DFT results

DD-r²SCAN run on wurtzite gallium nitride (P6_3mc, No. 186), lithium incorporated on the gallium sublattice (Li_Ga), net spin 3 μB at charge +1 and 2 μB at charge 0 (remark: the same atoms are lower as another defect; the spin is unsure; from an extrapolated curve; such values missed their lab check) finished: lattice relaxation energy in charge state +1, starting from the relaxed structure of charge state 0 = 0.58 eV, HR factor, q = +1, starting at the q = 0 geometry = 14
HSE06 run on α-quartz silica, scandium incorporated on the silicon sublattice (Sc_Si), net spin 2 μB at charge +1 and 1 μB at charge 0, in a metastable form at charge +1 (remark: the same atoms are lower as another defect; from an extrapolated curve; such values missed their lab check) finished: lattice relaxation energy in charge state +1, starting from the relaxed structure of charge state 0 = 1.05 eV, HR factor, q = +1, starting at the q = 0 geometry = 20
r2SCAN run on diamond-cubic germanium, platinum substitutional (Pt_Ge), net spin 0 μB at charge 0 and 1 μB at charge -1 (remark: the spin is unsure; such values missed their lab check) finished: lattice relaxation energy in charge state 0, starting from the relaxed structure of charge state -1 = 0.05 eV, HR factor, q = 0, starting at the q = -1 geometry = 6.0, effective phonon frequency ħΩ for charge state 0 in the 0/-1 configuration coordinate diagram = 8 meV, lattice relaxation energy in charge state -1, starting from the relaxed structure of charge state 0 = 0.04 eV, HR factor, q = -1, starting at the q = 0 geometry = 6.4, effective phonon frequency ħΩ for charge state -1 in the 0/-1 configuration coordinate diagram = 6 meV
HISS run on m-hafnium oxide, nickel incorporated on the hafnium sublattice (Ni_Hf), net spin 2 μB at charge 0 and 1 μB at charge -1 (remark: the spin is unsure; a lower electronic state was found; such values missed their lab check) finished: lattice relaxation energy in charge state 0, starting from the relaxed structure of charge state -1 = 1.46 eV, HR factor, q = 0, starting at the q = -1 geometry = 46, effective phonon frequency ħΩ for charge state 0 in the 0/-1 configuration coordinate diagram = 27 meV, lattice relaxation energy in charge state -1, starting from the relaxed structure of charge state 0 = 1.45 eV, HR factor, q = -1, starting at the q = 0 geometry = 43, effective phonon frequency ħΩ for charge state -1 in the 0/-1 configuration coordinate diagram = 29 meV
DD-r²SCAN run on 4H-silicon carbide (P6_3mc, No. 186), gold incorporated on the silicon sublattice (Au_Si), on the hexagonal site of Si, net spin 3 μB at charge 0 and 2 μB at charge -1 (remark: such values missed their lab check) finished: lattice relaxation energy in charge state 0, starting from the relaxed structure of charge state -1 = 0.27 eV, HR factor, q = 0, starting at the q = -1 geometry = 5.7, effective phonon frequency ħΩ for charge state 0 in the 0/-1 configuration coordinate diagram = 36 meV, lattice relaxation energy in charge state -1, starting from the relaxed structure of charge state 0 = 0.27 eV, HR factor, q = -1, starting at the q = 0 geometry = 5.6, effective phonon frequency ħΩ for charge state -1 in the 0/-1 configuration coordinate diagram = 37 meV
HSE06 run on alpha-alumina (R-3c, No. 167), ruthenium incorporated on the aluminum sublattice (Ru_Al), net spin 2 μB at charge -3 and 1 μB at charge -4, in a metastable form at charge -3 (remark: one charge is never the lowest (negative U); an unsure charge correction; such values missed their lab check) finished: lattice relaxation energy in charge state -3, starting from the relaxed structure of charge state -4 = 2.97 eV
DD-r²SCAN run on β-silicon nitride, interstitial nitrogen (N_i), net spin 1 μB at charge -2 and 0 μB at charge -3, in a metastable form at charge -2 (remark: one charge is never the lowest (negative U); an unsure charge correction; such values missed their lab check) finished: lattice relaxation energy in charge state -2, starting from the relaxed structure of charge state -3 = 0.97 eV, HR factor, q = -2, starting at the q = -3 geometry = 15, effective phonon frequency ħΩ for charge state -2 in the -2/-3 configuration coordinate diagram = 58 meV, lattice relaxation energy in charge state -3, starting from the relaxed structure of charge state -2 = 1.03 eV, HR factor, q = -3, starting at the q = -2 geometry = 15, effective phonon frequency ħΩ for charge state -3 in the -2/-3 configuration coordinate diagram = 63 meV
HSE06 run on diamond cubic Si (Fd-3m), Rh on Si's site, net spin 0 μB at charge +1 and 1 μB at charge 0 (remark: such values missed their lab check) finished: lattice relaxation energy in charge state +1, starting from the relaxed structure of charge state 0 = 0.18 eV, HR factor, q = +1, starting at the q = 0 geometry = 11, effective phonon frequency ħΩ for charge state +1 in the +1/0 configuration coordinate diagram = 16 meV, lattice relaxation energy in charge state 0, starting from the relaxed structure of charge state +1 = 0.17 eV, HR factor, q = 0, starting at the q = +1 geometry = 11, effective phonon frequency ħΩ for charge state 0 in the +1/0 configuration coordinate diagram = 16 meV
HSE06 run on β-Ga2O3 (C2/m), As on O's site, on the O site with 3 Ga neighbours at a mean 1.91 Å, net spin 1 μB at charge +2 and 0 μB at charge +1, in a metastable form at charge +1 (remark: one charge is never the lowest (negative U); such values missed their lab check) finished: lattice relaxation energy in charge state +2, starting from the relaxed structure of charge state +1 = 1.08 eV, HR factor, q = +2, starting at the q = +1 geometry = 32, effective phonon frequency ħΩ for charge state +2 in the +2/+1 configuration coordinate diagram = 27 meV, lattice relaxation energy in charge state +1, starting from the relaxed structure of charge state +2 = 1.11 eV, HR factor, q = +1, starting at the q = +2 geometry = 32, effective phonon frequency ħΩ for charge state +1 in the +2/+1 configuration coordinate diagram = 29 meV
r2SCAN run on w-aluminum nitride, zirconium incorporated on the aluminum sublattice (Zr_Al), net spin 1 μB at charge 0 and 2 μB at charge -1 (remark: such values missed their lab check) finished: lattice relaxation energy in charge state 0, starting from the relaxed structure of charge state -1 = 0.75 eV, HR factor, q = 0, starting at the q = -1 geometry = 15, effective phonon frequency ħΩ for charge state 0 in the 0/-1 configuration coordinate diagram = 40 meV, lattice relaxation energy in charge state -1, starting from the relaxed structure of charge state 0 = 0.68 eV, HR factor, q = -1, starting at the q = 0 geometry = 14, effective phonon frequency ħΩ for charge state -1 in the 0/-1 configuration coordinate diagram = 40 meV
r2SCAN run on HfZrO4 (Pc), W on Hf's site, net spin 2 μB at charge -2 and 1 μB at charge -3 (remark: one charge is never the lowest (negative U); from an extrapolated curve; such values missed their lab check) finished: lattice relaxation energy in charge state -3, starting from the relaxed structure of charge state -2 = 1.15 eV, HR factor, q = -3, starting at the q = -2 geometry = 57
r2SCAN run on cubic Y2O3 (Ia-3), vacancy of O, net spin 1 μB at charge +1 and 0 μB at charge 0 (remark: such values missed their lab check) finished: lattice relaxation energy in charge state +1, starting from the relaxed structure of charge state 0 = 0.73 eV, HR factor, q = +1, starting at the q = 0 geometry = 16, effective phonon frequency ħΩ for charge state +1 in the +1/0 configuration coordinate diagram = 37 meV, lattice relaxation energy in charge state 0, starting from the relaxed structure of charge state +1 = 0.70 eV, HR factor, q = 0, starting at the q = +1 geometry = 15, effective phonon frequency ħΩ for charge state 0 in the +1/0 configuration coordinate diagram = 36 meV
HISS run on zinc-blende indium phosphide, hydrogen in an interstitial position (H_i), net spin 1 μB at charge 0 and 0 μB at charge -1, in a metastable form at charge 0 (remark: one charge is never the lowest (negative U); such values missed their lab check) finished: lattice relaxation energy in charge state 0, starting from the relaxed structure of charge state -1 = 0.53 eV, HR factor, q = 0, starting at the q = -1 geometry = 40, effective phonon frequency ħΩ for charge state 0 in the 0/-1 configuration coordinate diagram = 13 meV, lattice relaxation energy in charge state -1, starting from the relaxed structure of charge state 0 = 0.54 eV, HR factor, q = -1, starting at the q = 0 geometry = 34, effective phonon frequency ħΩ for charge state -1 in the 0/-1 configuration coordinate diagram = 15 meV
r2SCAN run on InGaZnO4 (IGZO) (P2/m, No. 10), rhenium incorporated on the gallium sublattice (Re_Ga), with its cations ordered, net spin 2 μB at charge +2 and 3 μB at charge +1 (remark: one charge would lose its carrier to a band; such values missed their lab check) finished: lattice relaxation energy in charge state +2, starting from the relaxed structure of charge state +1 = 1.29 eV, HR factor, q = +2, starting at the q = +1 geometry = 47, effective phonon frequency ħΩ for charge state +2 in the +2/+1 configuration coordinate diagram = 24 meV, effective phonon frequency ħΩ for charge state +1 in the +2/+1 configuration coordinate diagram = 23 meV, spectral width of the emission at T = 0 K (h⁺ capture, initial q = +1) = 0.48 eV
DD-r²SCAN run on zinc-blende SiGe (F-43m), Tc on Si's site, an ordered alloy, net spin 2 μB at charge +1 and 1 μB at charge 0 (remark: such values missed their lab check) finished: lattice relaxation energy in charge state +1, starting from the relaxed structure of charge state 0 = 0.06 eV, HR factor, q = +1, starting at the q = 0 geometry = 2.7, effective phonon frequency ħΩ for charge state +1 in the +1/0 configuration coordinate diagram = 24 meV, lattice relaxation energy in charge state 0, starting from the relaxed structure of charge state +1 = 0.07 eV, HR factor, q = 0, starting at the q = +1 geometry = 2.7, effective phonon frequency ħΩ for charge state 0 in the +1/0 configuration coordinate diagram = 25 meV
HISS run on HfSiO4 (hafnium silicate) (I4_1/amd, No. 141), silicon-site vacancy (V_Si), net spin 1 μB at charge -3 and 0 μB at charge -4, in a metastable form at charge -3 (remark: one charge is never the lowest (negative U); an unsure charge correction; such values missed their lab check) finished: lattice relaxation energy in charge state -3, starting from the relaxed structure of charge state -4 = 1.35 eV, HR factor, q = -3, starting at the q = -4 geometry = 39, effective phonon frequency ħΩ for charge state -3 in the -3/-4 configuration coordinate diagram = 29 meV, lattice relaxation energy in charge state -4, starting from the relaxed structure of charge state -3 = 1.59 eV, HR factor, q = -4, starting at the q = -3 geometry = 43, effective phonon frequency ħΩ for charge state -4 in the -3/-4 configuration coordinate diagram = 32 meV
HISS run on C (carbon) (Fd-3m, No. 227), beryllium substitutional (Be_C), net spin 1 μB at charge -1 and 0 μB at charge -2 (remark: such values missed their lab check) finished: lattice relaxation energy in charge state -1, starting from the relaxed structure of charge state -2 = 0.39 eV, HR factor, q = -1, starting at the q = -2 geometry = 3.5, effective phonon frequency ħΩ for charge state -1 in the -1/-2 configuration coordinate diagram = 109 meV, lattice relaxation energy in charge state -2, starting from the relaxed structure of charge state -1 = 0.44 eV, HR factor, q = -2, starting at the q = -1 geometry = 3.3, effective phonon frequency ħΩ for charge state -2 in the -1/-2 configuration coordinate diagram = 135 meV